With r²SCAN, we obtain for Nb2Mn [I4/mmm] a formation energy of 0.06 eV atom⁻¹.
With HSE, we obtain for Cu2InSe2S [C2/m] a formation energy of -0.42 eV atom⁻¹.